r2SCAN+rVV10 predicts that a parallel bilayer of HfS2 on ZrS2 in AbC CaB stacking (atomic planes listed from the bottom, A/B/C for anions, layers strained to share one in-plane unit cell) (remark: not checked against measurements) has an energy relative to AbC AbC stacking of 73.41 meV per unit cell, an interlayer spacing between the facing atomic planes of 3.578 Å and an electrostatic potential step (vacuum above minus below) of 28.1 mV. r2SCAN+rVV10 predicts that a parallel bilayer of SnSe2 with its upper layer shifted 7/12 of the cell's long diagonal from AbC CaB stacking (sites lettered from the bottom, anions in capitals, AbC AbC is at 1/3) (remark: not checked against measurements) has an energy relative to AbC AbC stacking of 24.75 meV per unit cell and an interlayer spacing between the facing atomic planes of 3.282 Å.